DFT results

Q: What does DFT (r2SCAN) give for MgCd3S2Se2 [R3m]?
A: The E_form is -0.96 eV/atom.

Q: What does DFT (r2SCAN) give for LuNi4Ga2Al [R-3m] (+1% (10-10) biaxial strain)?
A: The cell volume per atom is 13.9 A^3/atom.

Q: What does optB86b-vdW give for Au3In [I4/mmm]?
A: The E_form is -0.12 eV/atom.

Task: estimate the DFT-PBEsol result for ScFeGe [I4/mmm] (spins ferromagnetic).
Answer: cell volume per atom 15.7 A^3/atom

Q: What does DFT (r2SCAN) give for TiAl3-type VPt3 (-0.75% (100) biaxial strain)?
A: The DOS near EF (about ±0.2 eV) is 0.767 states/eV per atom, the Fermi velocity averaged over the Fermi surface is 3.927 10⁵ m/s, the electron spin polarization in an energy window around EF is 43.76 %, the max. atomic spin moment ms is 1.275 μ_B, the E_strain is 1.911 meV per atom and the mean in-plane stress (negative in compression) is -2.679 GPa.
In experiments on unstrained VPt3 (phase not stated), the ordered moment is 1 μB (for V, 1.7 K, atomically ordered).

Task: estimate the DFT-PBEsol result for CoSiPt4 [Cmmm].
Answer: E_form -0.34 eV/atom

Q: What does BEEF-vdW give for Rh5Pt [Cmmm]?
A: The cell volume per atom is 14.5 A^3/atom.

Q: What does PET-OMat-S (machine-learned potential) give for PbMnZnF6 [P312]?
A: The cell volume per atom is 15.6 A^3/atom.

Q: What does DFT-PBEsol give for Sr3NiO4 [R-3c] (fixed Ba3NiO4 cell)?
A: The magnetic moment is 0.25 μB/atom.

Q: What does hybrid DFT (HSE06) give for PbSi8C [R3m]?
A: The computed energy band gap is 0.00 eV.

Task: estimate the WC result for MgPbSe2 [P4/mmm].
Answer: VRH shear modulus G 33.60 GPa, VRH Young's modulus 84.57 GPa, elastic tensor component C11 101.7 GPa, elastic tensor component C12 57.00 GPa, elastic tensor component C13 16.98 GPa and elastic tensor component C33 139.5 GPa

Task: estimate the HSE06+D3 result for C2H6IAs [Pbca] (on the lattice of C2H6ISb).
Answer: computed energy band gap 4.01 eV